According to r²SCAN, Ni5Al3 [Cmmm] has a resistivity at 300 K (a) of 10 μΩ cm, a resistivity at 300 K (b) of 19 μΩ cm and a resistivity at 300 K (c) of 11 μΩ cm.